{"formula": "Cu3Pt2", "sg": "P4_2/m", "case": "neutral Pt vacancy, 40-site supercell, μ_Cu at the Cu-rich limit", "xc": "optB88-vdW", "remark": "doubtful: it includes the strain energy of another functional's geometry", "defect formation energy [eV]": 1.01}
{"formula": "B2PTa5", "sg": "Fmmm", "case": "substitutional Sn on the Ta site (4-fold site), site fraction 1/20", "xc": "HSE", "density of states N(E) averaged over approximately E_F ± 0.4 eV [states/eV per atom]": 0.251}
{"formula": "In8S3Se3Te2", "case": "substitutional N on the Se site (site 3 of 3) in a sheet, site fraction 1/6", "xc": "r²SCAN", "net spin magnetisation per cell [μ_B]": 1, "largest on-site spin moment [μ_B]": 0.618}
{"formula": "CrTa7", "sg": "R-3m", "case": "neutral Ta vacancy (site 1 of 3), calculated in a cell of 32 atoms", "xc": "r²SCAN", "density of states N(E) averaged over approximately E_F ± 0.4 eV [states/eV per atom]": 1.133}